Calculated properties

[r2SCAN ΔSCF on HSE06 geometries] amorphous SiO2 with a monoclinic HfO2(001) overlayer, O atom (bonded to 1 Si at 1.61 Å and 2 Hf at 2.20 to 2.21 Å; 2.4 Å from the defect's centre; 0.1 Å into the amorphous SiO2 from the interface) at an O vacancy (charge 0; 0.7 Å into the monoclinic HfO2 from the interface) in a stack (remark: atoms' shifts narrowly missed their lab check; one small model of the interface; includes this model's interface dipole): ΔE_B(O 1s) relative to the average inside defect-free monoclinic HfO2 = 0.96 eV